First-principles data

According to PBE, the (110) surface of VNiSi [F-43m] (9.6 Å film) has an E_vac − EF of 4.4 eV.
At the PBEsol level, the (010) surface plane of PtPdGe2 [P21/m, #11] (7.3 Å film) shows an E_vac − EF of 4.7 eV.
According to revPBE, a sheet of NbWS4 has an E_vac − EF of 5.8 eV.
According to PBE, a sheet of TaMoSe4 has an E_vac − EF of 5.4 eV.
At the rSCAN level, the (111) surface of Al [Fm-3m] (13.8 Å film) shows an E_vac − EF of 4.2 eV. As measured, the (111) surface of Al (Fm-3m) has a work function of 4.25 eV (single crystal, (111) face, clean surface).
According to r2SCAN, the (001) surface of AgCu2Sn [Cmcm] (4.4 Å film) has an E_vac − EF of 4.4 eV.
According to PBEsol, the (10-10) surface plane of NiAs-type VP (8.0 Å film) has an E_vac − EF of 4.8 eV.
According to LDA, a two-dimensional (2D) nanosheet of CoNiAsI [P3m1, #156] (2 layers) (remark: doubtful) has an E_vac − EF of 3.7 eV.
According to r2SCAN, the (11-20) surface plane of ordered NiSb0.5As0.5 [P-6m2, #187] (11.3 Å film) has an E_vac − EF of 4.8 eV.
According to r2SCAN+rVV10, the (100) surface plane of Hf3C2N [C2/m, #12] (6.8 Å film) has an E_vac − EF of 3.0 eV.
At the r2SCAN level, the (11-20) surface of CSi3 [P3m1] (10.1 Å film) shows an E_vac − EF of 4.7 eV.
At the PBE level, a (101) slab of AgAu (about 10 Å thick ({111} on the underlying cubic axes)) shows an E_vac − EF of 4.8 eV.